Compound & Method & Remark & Result \\
\hline
P42/mnm NiF2(100) on Cmcm SnSe(010) & r2SCAN+rVV10 with HSE06 band edges & - & VBO (film − the substrate) -4.16 eV; CBO (film − the substrate) 1.34 eV \\
R-3c IrF3(0001) on R-3m Ba3As2O8(0001) & r2SCAN+rVV10 with HSE06 band edges & - & VBO (film − the substrate) 1.77 eV; CBO (film − the substrate) -1.27 eV \\
Ni$_3$Si deposited on Si(001), with Se segregated at the interface & r2SCAN & - & interfacial energy γ 0.80 J m⁻² \\
Ta2AlC on H-terminated diamond(001) & r2SCAN with HSE06 band edges & this method failed its lab check & n-type Schottky barrier height 4.94 eV; p-type Schottky barrier height 0.36 eV \\
cubic CuBr(110)/tetragonal AlInP$_2$(100) [zincblende (110)] junction & r2SCAN+rVV10 with HSE06 band edges & not checked against measurements & VBO (film − the substrate) -0.23 eV; CBO (film − the substrate) -0.23 eV \\
Ni$_3$Sn$_4$ deposited on diamond(001) & r2SCAN with HSE06 band edges & this method failed its lab check & n-type Schottky barrier height 4.65 eV; p-type Schottky barrier height 0.65 eV \\
LaC$_2$ deposited on In$_2$AsP(001) & r2SCAN & - & interfacial energy γ -0.04 J m⁻² \\
InSe(0001) [P-6m2] with a tetragonal PrOCl(001) overlayer & r2SCAN+rVV10 & - & ideal work of separation (W$_{sep}$) 0.19 J m⁻²; shortest interatomic distance across the interface 3.45 Å; interface dipole 0.07 eV \\
Fddd Sc2Se3(001) on Cmcm TlI(001) & r2SCAN+rVV10 & - & ideal work of separation (W$_{sep}$) 0.54 J m⁻²; shortest interatomic distance across the interface 2.95 Å; interface dipole 0.60 eV \\
cubic SiC$_2$N$_4$(111) with a trigonal SrMg$_2$Sb$_2$(0001) overlayer & r2SCAN+rVV10 & - & shortest interatomic distance across the interface 2.13 Å \\
PtS2 on Mo0.75W0.25Se2 & r2SCAN+rVV10 with HSE06 band edges & - & CBO (top layer − the bottom layer) -0.438 eV \\
tetragonal InGaP$_2$(001) [zincblende (100)]/tetragonal ZnSnP$_2$(100) junction, lattice match 2 & r2SCAN+rVV10 & not checked against measurements & VBO (film − the substrate) -0.08 eV; CBO (film − the substrate) 0.01 eV \\
Si$_2$N$_2$O(110) (sinoite type) covered by Sn(100) & r2SCAN+rVV10 with HSE06 band edges & - & n-type Schottky barrier height 4.08 eV \\
CuS2 on ZnO(000-1) & r2SCAN & - & interfacial energy γ 0.94 J m⁻² \\
In(101) on MgGa2O4(001) (spinel structure) & r2SCAN+rVV10 with HSE06 band edges & - & n-type Schottky barrier height 0.96 eV \\
Pt$_2$Si deposited on InAlAs$_2$(001) & r2SCAN & - & interfacial energy γ 0.68 J m⁻² \\
amorphous Mg0.7Hf0.3O1.11N0.12 on 4H-SiC & r2SCAN & a learned potential made the glass & dielectric film density 5.467 g/cm3; high-frequency dielectric constant of the insulator 3.466 \\
P63/mmc V2AlC(0001) on R-3 MnTiO3(0001) & r2SCAN+rVV10 & this method failed a lab check: work of separation & ideal work of separation (W$_{sep}$) 2.82 J m⁻² \\
chalcopyrite AgAlTe$_2$(101)/tetragonal CdSnAs$_2$(101) junction, lattice match 2 & r2SCAN+rVV10 & this method missed its lab check & VBO (film − the substrate) -0.46 eV; CBO (film − the substrate) 1.12 eV \\
cubic Fe$_4$N(110)/orthorhombic GeSe(001) contact & r2SCAN+rVV10 with HSE06 band edges & this method failed a lab check: a barrier's change between two metals on one substrate & n-type Schottky barrier height 0.87 eV; p-type Schottky barrier height 0.47 eV \\
hexagonal MoTe$_2$(0001)/rhombohedral NaYS$_2$(0001) junction & r2SCAN+rVV10 with HSE06 band edges & - & VBO (film − the substrate) -0.48 eV; CBO (film − the substrate) -2.46 eV \\
W(110) on MgTiO3(10−14) (ilmenite structure) & r2SCAN+rVV10 with HSE06 band edges & - & n-type Schottky barrier height 0.99 eV \\
VGe$_2$ deposited on AlN(10-10) & r2SCAN & - & interfacial energy γ 2.02 J m⁻² \\
CsCl-type HoHg(110)/monoclinic SrBi$_2$O$_4$(100) contact & r2SCAN+rVV10 with HSE06 band edges & this method failed a lab check: a barrier's change between two metals on one substrate; 4f levels left out & n-type Schottky barrier height -0.01 eV; p-type Schottky barrier height 3.54 eV \\
CoPt$_3$ deposited on 4H-SiC(000-1) & r2SCAN with HSE06 band edges & this method failed its lab check & n-type Schottky barrier height 0.98 eV; p-type Schottky barrier height 2.16 eV \\
monolayer WSi$_2$N$_4$ stacked on monolayer HfSe$_3$ & r2SCAN+rVV10 with HSE06 band edges & - & CBO (top layer − the bottom layer) 1.660 eV \\
rhombohedral SrSn$_2$As$_2$(0001) with a tetragonal TaO$_2$(110) overlayer & r2SCAN+rVV10 & - & ideal work of separation (W$_{sep}$) 0.53 J m⁻²; shortest interatomic distance across the interface 2.59 Å; Φ(film) − Φ(substrate) 0.15 eV \\
R-3m HgIn(01-12) on R-3m RbDyS2(10-14) & r2SCAN+rVV10 with HSE06 band edges & this method failed a lab check: a barrier's change between two metals on one substrate; 4f levels left out & n-type Schottky barrier height 0.86 eV; p-type Schottky barrier height 2.28 eV \\
cubic AlAs(110)/cubic Si(110) junction, lattice match 3 & r2SCAN+rVV10 with HSE06 band edges & this method missed its lab check & VBO (film − the substrate) -0.49 eV; CBO (film − the substrate) 0.37 eV \\
V$_4$As$_3$ deposited on Si(111) & r2SCAN & - & interfacial energy γ 0.95 J m⁻² \\
AuGa$_2$ deposited on AlGaAs$_2$(110) & r2SCAN & - & interfacial energy γ 0.93 J m⁻² \\
LaSc$_{0.75}$In$_{0.25}$O$_3$/KTa$_{0.5}$Nb$_{0.5}$O$_3$ heterojunction, coherently strained to (001)-oriented KTa$_{0.75}$Sb$_{0.25}$O$_3$ & a dielectric-dependent hybrid with spin–orbit coupling & this method failed a lab check: barrier for electrons & CBO (second layer − the first layer) -3.275 eV \\